| compound | symmetry | functional | result | expt. |
|---|---|---|---|---|
| Na3ReO5 | P3121 | DFT (r2SCAN) | density 4.71 g/cm³; energy above competing phases -9 meV/atom; cohesive energy 4.72 eV/atom | - |
| MoScAs22Te12Se24 | Pm, No. 6 | r2SCAN+rVV10 | density 5.54 g/cm³; energy above competing phases 24 meV/atom; cohesive energy 3.05 eV/atom; states at Fermi level 0.00 per eV per atom | - |
| Al4GaTi2Ge | Cmmm, No. 65 | DFT (PBEsol) | density 4.66 g/cm³; energy above competing phases -4 meV/atom; states at Fermi level 0.29 per eV per atom | - |
| TaHfGdO6 | P2_1/c, No. 14 | DFT (r2SCAN) | density 8.93 g/cm³; energy above competing phases 31 meV/atom; cohesive energy 7.51 eV/atom | - |
| SnTiTe | P4/nmm, No. 129 | DFT (r2SCAN) | density 7.24 g/cm³; cohesive energy 3.85 eV/atom; states at Fermi level 0.363 per eV per atom | - |
| Pb15TcO16 | P4mm | r2SCAN+rVV10 | density 9.09 g/cm³; energy above competing phases 55 meV/atom; cohesive energy 4.28 eV/atom | - |
| Ni9Si16 | Fm-3m | DFT (r2SCAN) | density 5.10 g/cm³; energy above competing phases 73 meV/atom; cohesive energy 4.96 eV/atom; states at Fermi level 0.26 per eV per atom | - |
| cubic antiperovskite Ni3MgC | - | DFT (r2SCAN) | density 6.51 g/cm³; energy above competing phases 53 meV/atom; cohesive energy 4.77 eV/atom; states at Fermi level 0.96 per eV per atom | - |
| Mg2Ba6Li4NF17 | P4/mmm, No. 123 | DFT (r2SCAN) | density 5.20 g/cm³; energy above competing phases 43 meV/atom; cohesive energy 4.98 eV/atom | - |
| Pt5Ge2 | C2/c, No. 15 | DFT (r2SCAN) | density 16.39 g/cm³; energy above competing phases 4 meV/atom; cohesive energy 5.51 eV/atom; states at Fermi level 0.47 per eV per atom | - |
| Heusler MnFe2Si | - | DFT (r2SCAN) | density 7.50 g/cm³; energy above competing phases 85 meV/atom; cohesive energy 4.49 eV/atom; states at Fermi level 0.58 per eV per atom | - |
| orthorhombic lanthanum gallate | Pnma, No. 62 | DFT (r2SCAN) | density 7.18 g/cm³; energy above competing phases -15 meV/atom; cohesive energy 6.00 eV/atom | density 7.208 g/cm³ (perovskite, from unit-cell volume) |
| InGdTeO6 | P321, No. 150 | BEEF-vdW | density 6.59 g/cm³ | - |
| CuF3 (copper(III) fluoride) | Fd-3m, No. 227 | r2SCAN+U | density 3.26 g/cm³; energy above competing phases 24 meV/atom | - |
| Cr5Se8 | C2/m | DFT (r2SCAN) | density 4.96 g/cm³; energy above competing phases 14 meV/atom; cohesive energy 3.68 eV/atom; states at Fermi level 0.20 per eV per atom | - |
| Na2TaW5N8 | P-6m2 | DFT (r2SCAN) | density 12.39 g/cm³; energy above competing phases 3 meV/atom; cohesive energy 6.20 eV/atom; states at Fermi level 0.23 per eV per atom | - |
| CaBaSi | P6_3mc, No. 186 | r2SCAN+rVV10 | density 3.49 g/cm³; energy above competing phases 113 meV/atom; cohesive energy 3.52 eV/atom | - |
| Bi3SbSe4S4 | Cm, No. 8 | vdW-DF-cx | density 6.50 g/cm³; energy above competing phases 24 meV/atom | - |
| Al2Mg2Se5 | C2, No. 5 | r2SCAN+rVV10 | density 3.61 g/cm³; energy above competing phases 22 meV/atom; cohesive energy 3.94 eV/atom | - |
| Ti9N10 | Cmmm, No. 65 | DFT (r2SCAN) | density 5.09 g/cm³; energy above competing phases 36 meV/atom; cohesive energy 6.58 eV/atom; states at Fermi level 0.33 per eV per atom | - |
| HfTi2Mo3C6 | P63/mcm | DFT (r2SCAN) | density 8.38 g/cm³; energy above competing phases 15 meV/atom; cohesive energy 7.14 eV/atom; states at Fermi level 0.06 per eV per atom | - |
| Ga2Pd6Mg3Sb | I4/mmm, No. 139 | DFT (PBEsol) | density 8.43 g/cm³; states at Fermi level 0.41 per eV per atom | - |
| HfSr2GeO6 | I4/m, No. 87 | DFT (r2SCAN) | density 7.06 g/cm³; energy above competing phases 7 meV/atom; cohesive energy 6.17 eV/atom | - |
| VBa2F6 | P2_1/c, No. 14 | r2SCAN+U | density 4.74 g/cm³; energy above competing phases 37 meV/atom | - |
| W2C | P4/nmm | revTPSS | density 17.39 g/cm³; states at Fermi level 0.40 per eV per atom | W2C (hexagonal close-packed, P63/mmc): density 17.34 g/cm³ (X-ray density) |
| NiSnO6H6 | P2_1, No. 4 | r2SCAN+U | density 4.15 g/cm³; energy above competing phases -1 meV/atom | - |
| Al7Pd16Ti6 | Fm-3m, No. 225 | DFT (LDA) | density 8.56 g/cm³; energy above competing phases 70 meV/atom; states at Fermi level 0.59 per eV per atom | - |
| PdPrSb | P6_3/mmc, No. 194 | DFT (r2SCAN) | density 8.22 g/cm³; energy above competing phases 16 meV/atom; states at Fermi level 0.33 per eV per atom | - |
| Al2ReSi | P4_2/mnm, No. 136 | r2SCAN+rVV10 | density 6.33 g/cm³; energy above competing phases 193 meV/atom; cohesive energy 5.28 eV/atom | - |
| In7Pd22V3 | Cmmm, No. 65 | DFT (r2SCAN) | density 10.83 g/cm³; energy above competing phases 31 meV/atom; cohesive energy 4.23 eV/atom; states at Fermi level 0.49 per eV per atom | - |
| Al2InBeAsSe3S | P1, No. 1 | DFT (r2SCAN) | density 4.12 g/cm³; energy above competing phases 49 meV/atom; cohesive energy 3.84 eV/atom | - |
| Ir6Sr2NaB6 | Fddd, No. 70 | DFT (r2SCAN) | density 10.48 g/cm³; energy above competing phases -12 meV/atom; cohesive energy 6.27 eV/atom; states at Fermi level 0.18 per eV per atom | - |